When Ca<sub>2</sub>HfO<sub>6</sub>Zr [P2<sub>1</sub>/c] is calculated with r²SCAN, the modulus of rigidity is 97 GPa and the Young's modulus is 244 GPa.
When GaITe [Pnma] is calculated with r2SCAN+D4, the modulus of rigidity is 10 GPa and the Young's modulus is 26 GPa.
When N<sub>12</sub>Nb<sub>2</sub>Re<sub>5</sub>W [P321] is calculated with PBEsol, the modulus of rigidity is 154 GPa and the Young's modulus is 385 GPa.
When Pt<sub>3</sub>Sc [P6<sub>3</sub>/mmc] is calculated with r²SCAN, the modulus of rigidity is 77 GPa and the Young's modulus is 205 GPa.
We ran r²SCAN on Ni<sub>7</sub>Pr [C2/m] and found that its modulus of rigidity is 55 GPa and its Young's modulus is 148 GPa.
When Fe<sub>4</sub>GaZn [C2/m] is calculated with r²SCAN, the modulus of rigidity is 72 GPa and the Young's modulus is 187 GPa.
When Sc2BiSb [P4/mmm] is calculated with r²SCAN, the modulus of rigidity is 39 GPa and the Young's modulus is 97 GPa.
We ran r²SCAN on AsLaS [Pnma] and found that its modulus of rigidity is 48 GPa and its Young's modulus is 119 GPa.
We ran r2SCAN+rVV10 on BaIr4Bi12 [Im-3] and found that its modulus of rigidity is 40 GPa and its Young's modulus is 104 GPa.
When LaIr3B [Cm] is calculated with r²SCAN, the modulus of rigidity is 92 GPa and the Young's modulus is 241 GPa.
When trechmannite (AgAsS<sub>2</sub>) is calculated with r²SCAN, the modulus of rigidity is 14 GPa and the Young's modulus is 36 GPa.
We ran r2SCAN+U on Ca<sub>2</sub>CrFeO<sub>5</sub> [Pmc2<sub>1</sub>] and found that its modulus of rigidity is 69 GPa and its Young's modulus is 177 GPa.
When B<sub>7</sub>SiTi<sub>4</sub> [P-3m1] is calculated with r²SCAN, the modulus of rigidity is 213 GPa and the Young's modulus is 489 GPa.
When HgNbO<sub>3</sub> [Pm-3m] is calculated with r²SCAN, the modulus of rigidity is 66 GPa and the Young's modulus is 179 GPa.
We ran r²SCAN on monoclinic Cu<sub>2</sub>S<sub>3</sub>Si and found that its modulus of rigidity is 40 GPa and its Young's modulus is 103 GPa.
When Pd<sub>4</sub>SiZn<sub>3</sub> [P4/mmm] is calculated with PBEsol, the modulus of rigidity is 29 GPa and the Young's modulus is 82 GPa.
When Ca<sub>6</sub>Ni<sub>16</sub>Si<sub>7</sub> [Fm-3m] is calculated with r²SCAN, the modulus of rigidity is 67 GPa and the Young's modulus is 172 GPa.
We ran r²SCAN on BGa<sub>3</sub>O<sub>6</sub> [Pnma] and found that its modulus of rigidity is 96 GPa and its Young's modulus is 251 GPa.
We ran r²SCAN on HoRh2P2 [P-3m1] and found that its modulus of rigidity is 68 GPa and its Young's modulus is 177 GPa.
When BSi<sub>3</sub>Ti<sub>5</sub> [P6<sub>3</sub>/mcm] is calculated with r²SCAN, the modulus of rigidity is 121 GPa and the Young's modulus is 291 GPa.
When Al<sub>3</sub>Ra [Cmcm] (spin polarization neglected) is calculated with r²SCAN, the modulus of rigidity is 31 GPa and the Young's modulus is 75.5 GPa.
When Al<sub>4</sub>Ga<sub>2</sub>Se<sub>12</sub>Zn<sub>3</sub> [C2] is calculated with r2SCAN+rVV10, the modulus of rigidity is 28 GPa and the Young's modulus is 70 GPa.
When Ca4SnS5 [C2/m] is calculated with r²SCAN, the modulus of rigidity is 39 GPa and the Young's modulus is 95 GPa.
When K19BaO(CN2)8F3 [Cm] is calculated with r2SCAN+rVV10, the modulus of rigidity is 14 GPa and the Young's modulus is 38 GPa.